crystal  case  functional  Bader charge of C (ground state) [e]  Bader charge of C (with the core hole, counting its charge) [e]  adsorbate's gain of Bader electrons with the core hole (which overstates the charge transfer)
clean (-111)-oriented monoclinic ZrO2 surface  C atom (bonded to 3 H and N; C-N 1.46 Å) of intact adsorbed Sn(NMe2)4, adsorption density 0.75 nm⁻²  r²SCAN on r²SCAN+rVV10 geometries  0.31  -0.79  0.17